Calculated properties

Compound  Symmetry  Case  Functional  Calculated energy band gap [eV]
Ni0.938Sn0.062O  Fm-3m  random alloy  HSE06 hybrid DFT  1.29
V0.25Ga0.75N  P6_3mc, no. 186  chemically disordered alloy  HSE06 hybrid DFT  2.24